DFT results

In$_{0.4375}$Ga$_{0.5625}$P/Al$_{0.3125}$Ga$_{0.6875}$As heterojunction, strained to GaAs (001) / HSE06 with spin–orbit coupling / band offset CBM(Al$_{0.3125}$Ga$_{0.6875}$As) − CBM(In$_{0.4375}$Ga$_{0.5625}$P): 0.065 eV / band offset VBM(In$_{0.4375}$Ga$_{0.5625}$P) − VBM(Al$_{0.3125}$Ga$_{0.6875}$As): -0.302 eV / calculated band gap E$_g$ of In$_{0.4375}$Ga$_{0.5625}$P: 1.955 eV / calculated band gap E$_g$ of Al$_{0.3125}$Ga$_{0.6875}$As: 1.718 eV
In0.8125Al0.1875As/In0.875Ga0.125As0.0625P0.9375 on InP(001) / HSE06 with spin–orbit coupling / band offset CBM(In$_{0.875}$Ga$_{0.125}$As$_{0.0625}$P$_{0.9375}$) − CBM(In$_{0.8125}$Al$_{0.1875}$As): 0.184 eV / band offset VBM(In$_{0.8125}$Al$_{0.1875}$As) − VBM(In$_{0.875}$Ga$_{0.125}$As$_{0.0625}$P$_{0.9375}$): 0.353 eV / calculated band gap E$_g$ of In$_{0.8125}$Al$_{0.1875}$As: 0.751 eV / calculated band gap E$_g$ of In$_{0.875}$Ga$_{0.125}$As$_{0.0625}$P$_{0.9375}$: 1.289 eV
NbB(010)/InGaAs$_2$(112) [zincblende (110)] interface / r2SCAN+rVV10 (remark: this method failed a lab check: work of separation) / ideal work of separation (W$_{sep}$): 2.93 J m-2
TiN(110)–ML GaTe interface / r2SCAN+rVV10 / unrelaxed separation energy per unit area: 1.039 J m-2 / vertical separation d$_z$ at the interface: 2.684 Å / WF of the contact: 3.058 eV / ΔE$_{vac}$ on adding the sheet: 0.927 eV
Pd(111) on a Mo-terminated SrMoO$_3$(001) substrate / r2SCAN+rVV10 / separation work: 2.34 J m-2 / work of adhesion W$_{ad}$ (at most 2γ_metal): 2.34 J m-2 / equilibrium wetting angle θ$_{eq}$: 76 degrees / film–substrate separation: 2.05 Å
Al$_{0.4375}$Ga$_{0.5625}$Sb/GaAs$_{0.1875}$Sb$_{0.8125}$ heterojunction, strained to InAs (001) / HSE06 with spin–orbit coupling / band offset CBM(GaAs$_{0.1875}$Sb$_{0.8125}$) − CBM(Al$_{0.4375}$Ga$_{0.5625}$Sb): -0.566 eV / band offset VBM(Al$_{0.4375}$Ga$_{0.5625}$Sb) − VBM(GaAs$_{0.1875}$Sb$_{0.8125}$): -0.126 eV / calculated band gap E$_g$ of Al$_{0.4375}$Ga$_{0.5625}$Sb: 1.113 eV / calculated band gap E$_g$ of GaAs$_{0.1875}$Sb$_{0.8125}$: 0.422 eV
Cr on Ga2AsSb(001) / r2SCAN with HSE06 band edges (remark: this method failed a lab check: a barrier's change between two contacts on one III–V crystal; this method failed a lab check: a barrier's change between two nitrides or other such compounds on Si or Ge) / n-type Schottky barrier: 0.15 eV / p-type Schottky barrier: 0.26 eV
ScSi(001)/AlGaN$_2$(010) [wurtzite (10-10)] interface / r2SCAN+rVV10 / shortest interfacial contact distance: 1.76 Å / interface dipole potential step ΔV: -0.33 eV
BaCl$_2$(001)/SrTiO$_3$(100) interface / r2SCAN+rVV10 / ideal work of separation (W$_{sep}$): 0.78 J m-2 / shortest interfacial contact distance: 2.45 Å / interface dipole potential step ΔV: -0.21 eV
cubic SrZrO$_3$(110)/SiO$_2$(100) [P4$_1$2$_1$2] heterojunction / r2SCAN+rVV10 with HSE06 band edges / band offset VBM(SrZrO$_3$) − VBM(SiO$_2$): 1.15 eV / band offset CBM(SrZrO$_3$) − CBM(SiO$_2$): -1.55 eV
PtSi on a Si(110) substrate, with Ca segregation / r²SCAN / energy per unit interface area: 0.35 J m-2
CaZn$_2$As$_2$(10$\bar{1}$1)/MnF$_2$(100) heterojunction / r2SCAN+rVV10 with HSE06 band edges / band offset VBM(CaZn$_2$As$_2$) − VBM(MnF$_2$): 2.76 eV / band offset CBM(CaZn$_2$As$_2$) − CBM(MnF$_2$): -0.84 eV
Hf$_5$Ge$_3$ on a 4H-SiC(0001) substrate / r2SCAN with HSE06 band edges (remark: this method failed its lab check) / n-type Schottky barrier: 0.92 eV / p-type Schottky barrier: 2.21 eV
Zr3In on β-Ga2O3(001) / r2SCAN with HSE06 band edges (remark: this method failed its lab check) / n-type Schottky barrier: 0.17 eV / p-type Schottky barrier: 4.02 eV
F_i at the SiO$_2$/Si(001) interface (graded interface model), 1.69×10¹⁴ per cm² / r²SCAN (remark: another sort of site lies lower; a nearly equal site gives another shift; energies inside the insulator are largely the cost of charging the slab; an idealized interface; this method failed its lab check) / energy of the interstitial configuration in the interior of silicon, measured from the primary interface site: 1.46 eV / interstitial site energy at the interface, referenced to the main interface site: 0.00 eV / E(X_O, interface) − E(X, main interface site): -0.25 eV / energy change on moving from the main interface site to an interstitial site in the interior of SiO$_2$: 2.39 eV / relative energy (O site in bulk-like SiO$_2$ vs. main interface site): 2.05 eV
As(0001)/ZnSnAs$_2$(101) interface / r2SCAN+rVV10 / shortest interfacial contact distance: 2.47 Å / interface dipole potential step ΔV: 0.07 eV
AgCd$_2$GaS$_4$(100)/AlAs(110) interface / r2SCAN+rVV10 / ideal work of separation (W$_{sep}$): 0.78 J m-2 / shortest interfacial contact distance: 2.27 Å / interface dipole potential step ΔV: 0.15 eV
Co$_2$AlSi$_2$(11$\bar{2}$0)/GaP(110) interface / r2SCAN+rVV10 (remark: this method failed a lab check: work of separation) / ideal work of separation (W$_{sep}$): 1.82 J m-2
tellurium impurity on the Si site at an abrupt Si(001)/SiO$_2$ interface, 1.69×10¹⁴ per cm² / r²SCAN (remark: another sort of site lies lower; energies inside the oxide are probably several eV too high; a lone dopant may differ; an idealized interface; this method failed its lab check) / site energy w.r.t. the main interface site (substitutional, bulk-like Si): 0.29 eV / energy change on moving the solute from the main interface site to a substitutional site in the 6th Si atomic layer: 0.28 eV / energy difference ΔE (substitutional site in the 3rd Si atomic plane minus main interfacial site): 0.00 eV / energy change on moving the impurity from the main interface site to a substitutional site in the second atomic layer of Si: 0.04 eV / site energy w.r.t. the main interface site (substitutional, 1st Si atomic layer): 3.05 eV / E(X_O, interface) − E(X, main interface site): -0.64 eV
I4/mmm MoSi2(001) on P42/nmc HfO2(001) / r2SCAN+rVV10 with HSE06 band edges (remark: this method failed a lab check: a barrier's change between two metals on one substrate) / n-type Schottky barrier: 1.44 eV / p-type Schottky barrier: 4.86 eV
CuInSe$_2$(110)/InGaP$_2$(100) [zincblende (110)] heterojunction / r2SCAN+rVV10 with HSE06 band edges (remark: not checked against measurements) / band offset VBM(CuInSe$_2$) − VBM(InGaP$_2$): 0.12 eV / band offset CBM(CuInSe$_2$) − CBM(InGaP$_2$): -0.92 eV
MgGeP$_2$(110)/HgCdTe$_2$(001) [zincblende (100)] interface / r2SCAN+rVV10 / ideal work of separation (W$_{sep}$): 0.39 J m-2 / shortest interfacial contact distance: 2.48 Å / interface dipole potential step ΔV: 0.14 eV
BaGeF$_6$(11$\bar{2}$0)/AlAs(110) heterojunction / r2SCAN+rVV10 with HSE06 band edges / band offset VBM(BaGeF$_6$) − VBM(AlAs): -5.93 eV / band offset CBM(BaGeF$_6$) − CBM(AlAs): 0.64 eV
Pd(100)–ML PtTe$_2$ interface / r2SCAN+rVV10 with HSE06 band edges (remark: this method failed a lab check: a barrier's change between two contacts, against spectra) / n-type Schottky barrier: 0.971 eV / p-type Schottky barrier: -0.32 eV
VGe$_2$ on a GaP(110) substrate / r2SCAN with HSE06 band edges (remark: this method failed its lab check) / n-type Schottky barrier: 1.15 eV / p-type Schottky barrier: 1.08 eV
Ta$_2$AlC on an InGaAs$_2$(001) substrate / r²SCAN / energy per unit interface area: 0.53 J m-2
Be$_{0.6}$La$_{0.4}$O$_{1.03}$N$_{0.11}$/GaN gate stack / r²SCAN (remark: a learned potential made the glass) / dielectric layer mass density: 4.877 g/cm^3 / ε$_{inf}$ (insulator): 3.791
Mo(110) on a K-terminated KMgF$_3$(001) substrate / r2SCAN+rVV10 (remark: this method failed a lab check: a work of adhesion's change between two substrates) / separation work: 0.30 J m-2 / work of adhesion W$_{ad}$ (at most 2γ_metal): 0.30 J m-2 / equilibrium wetting angle θ$_{eq}$: 155 degrees
Cu$_3$Au(111) on a baddeleyite-type ZrO$_2$(001) substrate / r2SCAN+rVV10 with HSE06 band edges / n-type Schottky barrier: 1.43 eV
Pb$_3$Cu/ZrO$_2$ stack / r²SCAN (remark: a learned potential made the glass; this method failed a lab check: effective work function on HfO₂) / effective gate work function φ$_m$,eff: 4.231 eV
Pt(001) on KCl(110) (rock salt structure) / r2SCAN+rVV10 (remark: this method failed a lab check: a work of adhesion's change between two substrates) / separation work: 0.64 J m-2 / work of adhesion W$_{ad}$ (at most 2γ_metal): 0.64 J m-2 / equilibrium wetting angle θ$_{eq}$: 138 degrees
Ho$_{0.7}$Si$_{0.3}$O$_{1.65}$/GaN gate stack / dielectric-dependent PBE0 (remark: a learned potential made the glass; 4f levels left out) / calculated energy gap of the insulator: 6.363 eV